| Formula | Symmetry | Functional | Result |
|---|---|---|---|
| triclinic Co2Ti3VP6O24 | P1 | r2SCAN+U shifted to the HSE06 gap | refractive index in the long-wavelength limit 1.96; ion-clamped dielectric constant 3.84; n at 589 nm 1.63; long-wavelength birefringence 0.354; optical birefringence at 589 nm 0.966; energy at which direct absorption first reaches 1 per micrometre 1.48 eV |
| monoclinic PuLa2K3S6 | C2/m | r2SCAN+rVV10 shifted to the HSE06 gap | refractive index in the long-wavelength limit 2.05; ion-clamped dielectric constant 4.22; n at 589 nm 2.12; long-wavelength birefringence 0.134; optical birefringence at 589 nm 0.162; Abbe number V_d 20 |
| cubic SnPdZr | F-43m | r2SCAN shifted to the HSE06 gap | refractive index in the long-wavelength limit 4.20; ion-clamped dielectric constant 17.7; n at 589 nm 4.93; energy at which direct absorption first reaches 1 per micrometre 1.45 eV; calculated absorption onset relative to the band gap 0.79 eV; energy at which direct absorption first reaches 10 per micrometre 1.68 eV |
| hexagonal Nb2Rb3Br9 | P63/mmc | r2SCAN+rVV10 shifted to the HSE06 gap | refractive index in the long-wavelength limit 2.26; ion-clamped dielectric constant 5.10; n at 589 nm 1.92; long-wavelength birefringence 0.602; optical birefringence at 589 nm 0.181; energy at which direct absorption first reaches 1 per micrometre 1.21 eV |
| monoclinic C14H10CdN12S2 | P21/c | r2SCAN+rVV10 shifted to the HSE06 gap | refractive index in the long-wavelength limit 1.85; ion-clamped dielectric constant 3.43; n at 589 nm 1.91; long-wavelength birefringence 0.413; optical birefringence at 589 nm 0.451; Abbe number V_d 21 |
| C19H16AuClN2 | Cc | r2SCAN+rVV10 shifted to the HSE06 gap | refractive index in the long-wavelength limit 1.87; ion-clamped dielectric constant 3.49; n at 589 nm 1.94; long-wavelength birefringence 0.248; optical birefringence at 589 nm 0.311; Abbe number V_d 16 |
| monoclinic MnBiLi3O6 | C2 | r2SCAN+U shifted to the HSE06 gap | refractive index in the long-wavelength limit 2.14; ion-clamped dielectric constant 4.57; n at 589 nm 2.24; long-wavelength birefringence 0.214; optical birefringence at 589 nm 0.252; Abbe number V_d 15 |
| orthorhombic GaMg3As3 | Pnma | r2SCAN shifted to the HSE06 gap | refractive index in the long-wavelength limit 3.52; ion-clamped dielectric constant 12.4; n at 589 nm 4.52; long-wavelength birefringence 0.164; optical birefringence at 589 nm 0.701; energy at which direct absorption first reaches 1 per micrometre 1.55 eV |
| C11H11ClNO5Re | Pc | r2SCAN+rVV10 shifted to the HSE06 gap | refractive index in the long-wavelength limit 1.83; ion-clamped dielectric constant 3.37; n at 589 nm 1.89; long-wavelength birefringence 0.107; optical birefringence at 589 nm 0.124; Abbe number V_d 20 |
| Ba2SrGe12O27 | C2 | r2SCAN shifted to the HSE06 gap | refractive index in the long-wavelength limit 1.76; ion-clamped dielectric constant 3.09; n at 589 nm 1.78; long-wavelength birefringence 0.005; optical birefringence at 589 nm 0.005; Abbe number V_d 52 |
| tetragonal PdCs2I6 | I4/mmm | r2SCAN+rVV10 shifted to the HSE06 gap | refractive index in the long-wavelength limit 2.89; ion-clamped dielectric constant 8.38; long-wavelength birefringence 1.179; optical birefringence at 589 nm 1.352; energy at which direct absorption first reaches 1 per micrometre 1.35 eV; calculated absorption onset relative to the band gap 0.38 eV |
| trigonal RuCoBaO6 | P312 | r2SCAN+U shifted to the HSE06 gap | refractive index in the long-wavelength limit 2.96; ion-clamped dielectric constant 8.74; n at 589 nm 2.77; long-wavelength birefringence 0.618; optical birefringence at 589 nm 0.320; energy at which direct absorption first reaches 1 per micrometre 1.50 eV |
| rhombohedral Ac2SiI2 | R-3m | r2SCAN+rVV10 shifted to the HSE06 gap | refractive index in the long-wavelength limit 3.14; ion-clamped dielectric constant 9.84; n at 589 nm 2.32; long-wavelength birefringence 0.661; optical birefringence at 589 nm 0.971; energy at which direct absorption first reaches 1 per micrometre 0.83 eV |
| Sr2Ni(SeO3)2Cl2 | P21/c | r2SCAN+U shifted to the HSE06 gap | refractive index in the long-wavelength limit 1.84; ion-clamped dielectric constant 3.39; n at 589 nm 1.87; long-wavelength birefringence 0.082; optical birefringence at 589 nm 0.088; Abbe number V_d 42 |
| tetragonal HfBa2Se2S2 | I4/mmm | r2SCAN+rVV10 shifted to the HSE06 gap | refractive index in the long-wavelength limit 2.57; ion-clamped dielectric constant 6.60; n at 589 nm 2.88; long-wavelength birefringence 0.004; optical birefringence at 589 nm 0.020; energy at which direct absorption first reaches 1 per micrometre 2.33 eV |
| triclinic Sc2Se3 | P-1 | r2SCAN shifted to the HSE06 gap | refractive index in the long-wavelength limit 2.79; ion-clamped dielectric constant 7.79; n at 589 nm 3.22; long-wavelength birefringence 0.051; optical birefringence at 589 nm 0.056; energy at which direct absorption first reaches 1 per micrometre 2.38 eV |
| monoclinic Ag2KPSe3S | Cm | r2SCAN+rVV10 shifted to the HSE06 gap | refractive index in the long-wavelength limit 2.49; ion-clamped dielectric constant 6.19; n at 589 nm 2.70; long-wavelength birefringence 0.208; optical birefringence at 589 nm 0.254; energy at which direct absorption first reaches 1 per micrometre 2.66 eV |
| Ba3CoO4 | C2/c | r2SCAN+U shifted to the HSE06 gap | refractive index in the long-wavelength limit 1.99; ion-clamped dielectric constant 3.95; n at 589 nm 2.04; long-wavelength birefringence 0.021; optical birefringence at 589 nm 0.022; Abbe number V_d 23 |
| trigonal Bi2KCs2Cl9 | P321 | r2SCAN shifted to the HSE06 gap with spin–orbit coupling | refractive index in the long-wavelength limit 1.92; ion-clamped dielectric constant 3.67; n at 589 nm 2.01; long-wavelength birefringence 0.004; optical birefringence at 589 nm 0.003; Abbe number V_d 11 |
| monoclinic Cd2P3I | C2/c | r2SCAN shifted to the HSE06 gap | refractive index in the long-wavelength limit 2.96; ion-clamped dielectric constant 8.77; n at 589 nm 3.40; long-wavelength birefringence 0.049; optical birefringence at 589 nm 0.091; energy at which direct absorption first reaches 1 per micrometre 2.35 eV |
| K4PaTa3O12 | Im-3m | r2SCAN shifted to the HSE06 gap | refractive index in the long-wavelength limit 2.06; ion-clamped dielectric constant 4.25; n at 589 nm 2.12; Abbe number V_d 25; energy at which direct absorption first reaches 1 per micrometre 4.41 eV; calculated absorption onset relative to the band gap 0.27 eV |
| triclinic RbCl2F7 | P-1 | r2SCAN shifted to the HSE06 gap | refractive index in the long-wavelength limit 1.65; ion-clamped dielectric constant 2.72; n at 589 nm 1.68; long-wavelength birefringence 0.312; optical birefringence at 589 nm 0.340; Abbe number V_d 31 |
| monoclinic MnGe2F6 | C2/c | r2SCAN+U shifted to the HSE06 gap | refractive index in the long-wavelength limit 1.66; ion-clamped dielectric constant 2.74; n at 589 nm 1.68; long-wavelength birefringence 0.043; optical birefringence at 589 nm 0.052; Abbe number V_d 33 |
| triclinic V3SbP6O24 | P1 | r2SCAN shifted to the HSE06 gap | refractive index in the long-wavelength limit 2.09; ion-clamped dielectric constant 4.37; long-wavelength birefringence 0.323; optical birefringence at 589 nm 1.867; energy at which direct absorption first reaches 1 per micrometre 1.85 eV; calculated absorption onset relative to the band gap 0.02 eV |
| orthorhombic GdO4N | Aem2 | r2SCAN+rVV10 shifted to the HSE06 gap | refractive index in the long-wavelength limit 1.84; ion-clamped dielectric constant 3.39; n at 589 nm 1.87; long-wavelength birefringence 0.111; optical birefringence at 589 nm 0.120; Abbe number V_d 39 |
| triclinic C9H13ClNO2P | P-1 | r2SCAN+rVV10 shifted to the HSE06 gap | refractive index in the long-wavelength limit 1.68; ion-clamped dielectric constant 2.81; n at 589 nm 1.70; long-wavelength birefringence 0.201; optical birefringence at 589 nm 0.224; Abbe number V_d 33 |
| rhombohedral LaAgLi2Cl6 | R3 | r2SCAN shifted to the HSE06 gap | refractive index in the long-wavelength limit 1.76; ion-clamped dielectric constant 3.09; n at 589 nm 1.78; long-wavelength birefringence 0.022; optical birefringence at 589 nm 0.023; Abbe number V_d 44 |
| monoclinic BiAgRbCs | P21/m | r2SCAN+rVV10 shifted to the HSE06 gap | refractive index in the long-wavelength limit 2.75; ion-clamped dielectric constant 7.55; n at 589 nm 3.93; long-wavelength birefringence 0.442; optical birefringence at 589 nm 1.114; energy at which direct absorption first reaches 1 per micrometre 1.72 eV |
| triclinic OsHg2F8 | P-1 | r2SCAN shifted to the HSE06 gap | refractive index in the long-wavelength limit 2.04; ion-clamped dielectric constant 4.17; n at 589 nm 1.79; long-wavelength birefringence 0.675; optical birefringence at 589 nm 0.172; energy at which direct absorption first reaches 1 per micrometre 1.50 eV |
| KClO2 | Cmcm | r2SCAN shifted to the HSE06 gap | refractive index in the long-wavelength limit 1.63; ion-clamped dielectric constant 2.64; n at 589 nm 1.64; long-wavelength birefringence 0.308; optical birefringence at 589 nm 0.324; Abbe number V_d 49 |
| orthorhombic PdSrCsF6 | Imma | r2SCAN shifted to the HSE06 gap | refractive index in the long-wavelength limit 1.63; ion-clamped dielectric constant 2.67; n at 589 nm 1.70; long-wavelength birefringence 0.125; optical birefringence at 589 nm 0.241; Abbe number V_d 9.4 |
| monoclinic OsMg2Na3O6 | C2/m | r2SCAN shifted to the HSE06 gap | refractive index in the long-wavelength limit 1.94; ion-clamped dielectric constant 3.75; n at 589 nm 2.01; long-wavelength birefringence 0.116; optical birefringence at 589 nm 0.160; Abbe number V_d 13 |